First-principles data

PBE run on rock salt ZnO(110), 9.2 Å thick layer finished: mean distance to the nearest neighbour = 2.063 Å, distance between the film's outermost nuclei = 7.534 Å, shortest distance between two atoms = 2.038 Å
LAK run on famatinite-type Cu3AsSe4, point defect Mn_{Cu} (site 1 of 2), 1-in-12 replacement (remark: doubtful: it includes the strain energy of another functional's geometry) finished: substitution energy = -0.5 eV
PBE run on Pd4As3PBr4 (No. 1) (remark: doubtful: the cell and its end members may not have kept one structure) finished: energy of mixing from PdPBr and PdAsBr in the P212121 structure = -7.599 meV/atom
PBE run on GaTaC2 (R3m), (11-20) surface, 8.6 Å film finished: surface energy = 1.9 J/m²
PBEsol run on Cr, (111) film, about 11 Å thick, with cobalt in place of the outermost chromium finished: density of states within about 0.2 eV of the Fermi level = 0.862 states/eV per atom, spin polarisation near the Fermi level = -3.38 %, largest spin moment on one atom = 1.230 μB
PBE0@PBE run on antifluorite Li2S, point defect Cd_{Li}, 1-in-32 replacement finished: theoretical widest gap near the Fermi level = 3.251 eV, theoretical gap between filled and empty levels = 1.465 eV, net spin moment of the cell = 1 μB, largest spin moment on one atom = 0.160 μB
PBE run on FeLiP(100) (No. 129), 9.1 Å thick layer (remark: doubtful) finished: density of states within about 0.2 eV of the Fermi level = 0.669 states/eV per atom
PBE run on TiSiC2 (No. 156) finished: lattice constant a = 3.197 Å, lattice constant c = 16.02 Å
PBE run on ordered In0.125Ga0.375Al0.5P0.75As0.25 (No. 8) finished: hole mass (harmonic mean over directions) = 0.245 m_e, energy of mixing from Ga2Al2P3As and In2Al2P3As in the Amm2 structure = 8.000 meV/atom
optB88-vdW run on IrZr3Hf4Si8 (No. 6) finished: density of states within about 0.4 eV of the Fermi level = 0.405 states/eV per atom
HSE06@PBE run on 2H delafossite AlAgO2(11-20), 4.3 Å thick layer finished: electron affinity = 3.4 eV
SevenNet-0+D3(BJ) (machine-learned potential) run on MoSSe (C2/m), sheet, 2 layers finished: cleavage energy = 0.5 J/m²
PBEsol run on α-CsCl(110) (No. 221), 14.4 Å thick layer finished: mean distance to the nearest neighbour = 3.483 Å, distance between the film's outermost nuclei = 11.41 Å, shortest distance between two atoms = 3.470 Å
PBEsol run on BaS (No. 139), biaxially strained by +1% in the (001) plane finished: lattice constant a = 4.544 Å, lattice constant c = 6.329 Å
PBEsol run on BiSb(11-20) (No. 160), 8.9 Å thick layer finished: surface energy = 0.4 J/m²
PBE run on ordered MgS0.875Se0.125 (No. 156), point defect V_{S}[0] (site 1 of 7), 48-atom supercell, elemental reference states (remark: doubtful: it includes the strain energy of another functional's geometry) finished: defect formation energy = 3.9 eV